We ran r²SCAN+rVV10 with HSE06 band edges on a vertical GaS/SiH heterostructure of monolayers and found that its conduction band offset E<sub>c</sub>(GaS) − E<sub>c</sub>(SiH) is -0.872 eV.

When P-3m1 ThCu2P2(0001) on P21/m HfS3(001) is calculated with r²SCAN+rVV10 with HSE06 band edges, the valence band offset E<sub>v</sub>(ThCu<sub>2</sub>P<sub>2</sub>) − E<sub>v</sub>(HfS<sub>3</sub>) is 1.78 eV and the conduction band offset E<sub>c</sub>(ThCu<sub>2</sub>P<sub>2</sub>) − E<sub>c</sub>(HfS<sub>3</sub>) is 0.190 eV.

We ran DFT-r2SCAN on MoNiP (P-62m) and found that its work of adhesion on sapphire(0001) (r2SCAN) is 1.14 J m-2.

We ran r²SCAN+rVV10 on P-31m Li2ZrF6(10-11) on P63/mmc BN(0001) and found that its W<sub>sep</sub> is 0.169 J m-2, its shortest interatomic distance across the interface is 2.69 angstrom and its interface dipole Δ is 0.0467 eV.

We ran r²SCAN+rVV10 on P63/mmc Ti2AlC(0001) on Pnma MoO3(100) (remark: this method failed a lab check: work of separation) and found that its W<sub>sep</sub> is 4.98 J m-2.

When the tetragonal Nb<sub>5</sub>Te<sub>4</sub>(110)/orthorhombic GeSe(100) interface is calculated with r²SCAN+rVV10, the shortest interatomic distance across the interface is 2.94 angstrom and the interface dipole Δ is -0.163 eV.

When the cubic VN(100)/β-Mo<sub>2</sub>N(001) interface is calculated with r²SCAN+rVV10, the W<sub>sep</sub> is 4.27 J m-2, the shortest interatomic distance across the interface is 2.02 angstrom and the contact potential across the interface is -0.120 eV.

When the trigonal Co<sub>2</sub>AlSi<sub>2</sub>(11-20)/hexagonal MoS<sub>2</sub>(0001) interface is calculated with r²SCAN+rVV10, the shortest interatomic distance across the interface is 2.17 angstrom and the interface dipole Δ is 0.185 eV.